First-principles data

Task: estimate the PBEsol result for CsAlTe2 (C2).
Answer: frequency of the lowest Γ-point optical mode (negative values denote imaginary frequencies) 19.84 cm-1, mean high-frequency relative permittivity 4.310 and n_∞ (orientational average) 2.076

Q: What does rVV10 give for HfZr2S2Se4 (P3m1)?
A: The frequency of the lowest Γ-point optical mode (negative values denote imaginary frequencies) is 20.32 cm-1.

Task: estimate the r²SCAN+D3(BJ) result for SeTe2 (P1) (-1% biaxial strain in the (001) plane).
Answer: frequency of the lowest Γ-point optical mode (negative values denote imaginary frequencies) 47.48 cm-1

Task: estimate the PET-MAD-S 1.6 (machine-learned potential) result for In2GaAlSb3As (P1) (+2% biaxial strain in the (001) plane).
Answer: frequency of the lowest Γ-point optical mode (negative values denote imaginary frequencies) 53.48 cm-1

Task: estimate the r2SCAN result for InTe (Fm-3m) (-2.4% biaxial strain in the (111) plane).
Answer: frequency of the lowest Γ-point optical mode (negative values denote imaginary frequencies) 84.85 cm-1

Task: estimate the HISS result for Au2AgZn (P4/mmm) (at 3 GPa).
Answer: frequency of the lowest Γ-point optical mode (negative values denote imaginary frequencies) 71.67 cm-1

Q: What does HSE06 give for Ti2TaNbGe2 (P-4m2)?
A: The frequency of the lowest Γ-point optical mode (negative values denote imaginary frequencies) is 110.5 cm-1.

Task: estimate the CHGNet 0.3.0 (machine-learned potential) result for LiRuF6 (P312) (+1% biaxial strain in the (11-20) plane).
Answer: frequency of the lowest Γ-point optical mode (negative values denote imaginary frequencies) 67.71 cm-1